DFT results

r²SCAN gives Ti2ReZn (space group P4/mmm) a mean Bader basin volume (Ti) of 10.2 Å³, a mean Bader basin volume (Re) of 22.4 Å³ and a mean Bader basin volume (Zn) of 18.1 Å³.
r2SCAN+rVV10 gives LaAgSn2Se4 (space group P2/m) a mean Bader basin volume (Ag) of 21.3 Å³, a mean Bader basin volume (La) of 22.0 Å³, a mean Bader basin volume (Sn) of 23.5 Å³ and a mean Bader basin volume (Se) of 30.9 Å³.
r2SCAN+rVV10 predicts that C$_{13}$H$_{13}$CuKN$_{2}$O$_{3}$S (space group #2) has a mean Bader basin volume (S) of 30.8 Å³.
r2SCAN+U predicts that Sr$_{2}$V$_{2}$OF$_{10}$ (space group #64) has a mean Bader basin volume (Sr) of 16.1 Å³, a mean Bader basin volume (V) of 7.0 Å³, a mean Bader basin volume (O) of 16.7 Å³ and a mean Bader basin volume (F) of 14.1 Å³.
r²SCAN predicts that CuZnAl (space group #11) has a mean Bader basin volume (Cu) of 15.5 Å³, a mean Bader basin volume (Zn) of 14.7 Å³ and a mean Bader basin volume (Al) of 9.9 Å³.
r²SCAN gives La$_{5}$Rh$_{3}$ (space group #2) a mean Bader basin volume (La) of 27.3 Å³ and a mean Bader basin volume (Rh) of 30.7 Å³.
r²SCAN predicts that Sr$_{2}$Pt$_{3}$GaSn$_{4}$ (space group #115) has a mean Bader basin volume (Sr) of 19.5 Å³, a mean Bader basin volume (Pt) of 28.2 Å³, a mean Bader basin volume (Ga) of 20.4 Å³ and a mean Bader basin volume (Sn) of 22.7 Å³.
r²SCAN predicts that MnFeRhGa (space group #115) has a mean Bader basin volume (Mn) of 10.8 Å³, a mean Bader basin volume (Fe) of 12.1 Å³, a mean Bader basin volume (Rh) of 17.5 Å³ and a mean Bader basin volume (Ga) of 12.6 Å³.
r²SCAN gives La2Ni3P4 (space group P-4m2) a mean Bader basin volume (La) of 19.4 Å³, a mean Bader basin volume (Ni) of 12.2 Å³ and a mean Bader basin volume (P) of 18.7 Å³.
r²SCAN predicts that orthorhombic La$_{2}$Ti$_{2}$O$_{7}$ (space group #36) has a mean Bader basin volume (La) of 17.8 Å³, a mean Bader basin volume (Ti) of 6.9 Å³ and a mean Bader basin volume (O) of 12.9 Å³.
r²SCAN gives LaNiPdP2 (space group P4/nmm) a mean Bader basin volume (La) of 19.5 Å³, a mean Bader basin volume (Ni) of 11.9 Å³, a mean Bader basin volume (Pd) of 16.9 Å³ and a mean Bader basin volume (P) of 17.3 Å³.
r²SCAN predicts that BaSr$_{2}$Ga$_{2}$Si$_{2}$ (space group #71) has a mean Bader basin volume (Ba) of 27.9 Å³, a mean Bader basin volume (Sr) of 22.2 Å³, a mean Bader basin volume (Ga) of 24.7 Å³ and a mean Bader basin volume (Si) of 38.0 Å³.
r²SCAN predicts that Ag$_{5}$CuF$_{6}$ (space group #2) has a mean Bader basin volume (Ag) of 17.6 Å³, a mean Bader basin volume (Cu) of 8.7 Å³ and a mean Bader basin volume (F) of 11.7 Å³.
r²SCAN gives LiNb(PO$_{4}$)$_{2}$ (space group #12) a mean Bader basin volume (Li) of 4.0 Å³, a mean Bader basin volume (Nb) of 8.8 Å³, a mean Bader basin volume (P) of 2.8 Å³ and a mean Bader basin volume (O) of 17.4 Å³.
r²SCAN gives ErCoSn (space group #62) a mean Bader basin volume (Er) of 16.8 Å³, a mean Bader basin volume (Co) of 17.5 Å³ and a mean Bader basin volume (Sn) of 26.9 Å³.
r²SCAN predicts that Zr$_{2}$TaMo (space group #99) has a mean Bader basin volume (Zr) of 19.0 Å³, a mean Bader basin volume (Ta) of 20.2 Å³ and a mean Bader basin volume (Mo) of 20.9 Å³.